Formula; Space group; Functional; Result
InGeSe; R-3m, rhombohedral; r2SCAN+rVV10; "electron DOS effective mass 0.063 m_0; effective conduction band density of states (300 K) 4e+17 cm^-3; energy separation between the two lowest conduction bands 0.87 eV; effective mass of holes 0.20 m_0; hole DOS mass mdh 0.48 m_0; hole effective density of states (Nv) at 300 K 8.3e+18 cm^-3"
Ti2Ni2GaSb; I-42d; r2SCAN shifted to the HSE06 gap; "calculated absorption onset relative to the band gap 0.33 eV; direct absorption onset at α = 10 μm⁻¹ 1.45 eV; direct contribution to the absorption coefficient at 589 nm 64 per μm; ideal solar cell efficiency η (thickness L = 0.5 μm, direct absorption) 18.1 %"
HgMnBr5; P-1; r2SCAN+U+rVV10; magnetic polarization J 0.23 T
Ti8CN3; C2/m; r2SCAN; total magnetic moment per atom 0.2 μ_B/atom